## wurtzite GaN, H-N pair (H(i)–N(i)), charge +1, spin 1/2, about C1 symmetry, nucleus: Ga with 4 N at 1.89 to 1.97 Å, 2.74 Å from the atom with the most spin
PBEsol on HSE06 geometries results
remark: the isotropic part lacks core polarization
gallium-69 contact hyperfine constant: 83.2 MHz
dipolar hyperfine coupling T(⁶⁹Ga) (A∥ = A_iso + 2T): 17.0 MHz